* the reaction Al(CH3)3Cl* + RuCl(CO)3* → Ru(CH3)Cl(CO)3* + Al(CH3)2Cl* on Al-terminated RuAl(100): rev-vdW-DF2 r(Al···C) of the scissile bond in the transition structure 3.26 Å, TS C···Ru distance (bond formation) 2.42 Å, abs(ν_imag) at the TS, rigid slab 373 cm-1, net Bader charge of the adsorbate at the transition state -2.20 e, ZPE correction to the forward barrier 0.01 eV